First-principles data

According to DFT (r2SCAN), B on P's site in zinc-blende AlP (F-43m) (charge -2) has a distance from B to Al (the 4 nearest Al) of 2.06 Å and a stretching force constant between B and Al (the 4 nearest Al) of 8.8 eV/Å².
According to DFT-PBEsol, boron incorporated on the nitrogen sublattice (BN) in w-aluminum nitride (charge state +4, B relaxed off-center, resembling an interstitial–vacancy pair) has a distance from B to Al (the 4th nearest Al among the neighbors of B and of its starting site) of 2.88 Å, a stretching force constant between B and Al (the 4th nearest Al among the neighbors of B and of its starting site) of 0.1 eV/Å², a distance from B to Al (the 5th nearest Al among the neighbors of B and of its starting site) of 4.12 Å and a stretching force constant between B and Al (the 5th nearest Al among the neighbors of B and of its starting site) of 1.8 eV/Å².